CaAg2RhF8 [P2/m] was studied in r²SCAN, where its bulk-to-shear modulus ratio equals 2.16, its longitudinal sound velocity equals 3.49 km s⁻¹, its shear wave velocity equals 1.87 km s⁻¹, its average speed of sound equals 2.09 km s⁻¹, its ΘD equals 258 K and its theoretical minimum κL equals 0.69 W/(m K). Within r²SCAN, PdAg3Zn4 [Pmna] is found to have an imaginary part of the dielectric constant due to interband transitions at 0.5 eV of 99, an imaginary part of the dielectric constant due to interband transitions at 0.75 eV of 67, an imaginary part of the dielectric constant due to interband transitions at 1 eV of 39, an imaginary part of the dielectric constant due to interband transitions at 1.25 eV of 19, an imaginary part of the dielectric constant due to interband transitions at 1.5 eV of 13 and an imaginary part of the dielectric constant due to interband transitions at 2 eV of 10. Within r2SCAN+rVV10, C2H13NO12Se2U [P-1] is found to have an elastic stiffness C45 of -1.6 GPa, an elastic stiffness C46 of 0.6 GPa and an elastic stiffness C56 of -0.8 GPa. Ba4Zn [I4/mmm] was studied in r²SCAN, where its closest Ba–Zn contact distance equals 3.55 Å and its first-neighbor distance r(Ba–Ba) equals 3.80 Å. HfNiSi [Pnma] was studied in r²SCAN, where its Hf 5d partial density of states at the Fermi level per eV per Hf atom equals 0.16, its Ni 3d partial density of states at the Fermi level per eV per Ni atom equals 0.14 and its Si 3p partial density of states at the Fermi level per eV per Si atom equals 0.045. Within r²SCAN, Ti3Al5 [Cmmm] is found to have a CIELAB lightness of 77, a CIELAB red-green coordinate a* of 2, a b* value of 2 and a CIELAB chroma C* of 2. Within r2SCAN+rVV10, Y3NiTe [C2/m] is found to have a magnetic moment per atom of 0.00 μB/atom. Within r²SCAN, Zn4Ga3Al [C2/m] is found to have a closest Zn–Ga contact distance of 2.55 Å, a closest Zn–Al contact distance of 2.58 Å and a first-neighbor distance r(Ga–Ga) of 2.72 Å. Within r2SCAN+rVV10, ordered Na0.5Li0.5GeBr3 [C2/c] is found to have a calculated minimum direct energy gap of 3.42 eV. Within r2SCAN+rVV10, KMo3Te3 [P63/m] is found to have a principal EFG component Vzz at the K site of 0.42 ×10²¹ V/m², a η of the EFG at K of 0.00, a magnitude of CQ(K) of 0.616 MHz, a highest-frequency K NQR line of 0.308 MHz, a principal EFG component Vzz at the Mo site of -6.88 ×10²¹ V/m² and a η of the EFG at Mo of 0.46. Within r²SCAN, Hf2SnC [R3m] is found to have an average interband dielectric loss factor ε″ over the 800–2500 nm band of 18. Within r²SCAN, Cr3Fe [Pm-3n] is found to have an enthalpy of formation of 0.30 eV atom⁻¹. NiAs2 [Pbca] was studied in r²SCAN, where its Ni 3d partial density of states at the Fermi level per eV per Ni atom equals 0.15, its As 4s partial density of states at the Fermi level per eV per As atom equals 0.022 and its As 4p partial density of states at the Fermi level per eV per As atom equals 0.11. Within r²SCAN, KBa2TcO6 [P21/c] is found to have a per-atom electron population of the occupied K(3p) states of 5.9, an occupied K 3p band center relative to the valence band maximum of -11.51 eV, a per-atom electron population of the occupied Ba(5p) states of 5.9, an occupied Ba 5p band center relative to the valence band maximum of -10.61 eV, a per-atom electron population of the occupied Tc(4d) states of 4.2 and an occupied Tc 4d band center relative to the valence band maximum of -4.49 eV. Cs2BaCu2F7 [I4/mmm] was studied in r²SCAN, where its enthalpy of formation equals -2.72 eV atom⁻¹. Within r²SCAN, HfGa2 [Imma] is found to have a principal EFG component Vzz at the Hf site of -10.8 ×10²¹ V/m², a η of the EFG at Hf of 0.05, a magnitude of CQ(Hf) of 881 MHz, a highest-frequency Hf NQR line of 189 MHz, a principal EFG component Vzz at the Ga site of 5.96 ×10²¹ V/m² and a η of the EFG at Ga of 0.00.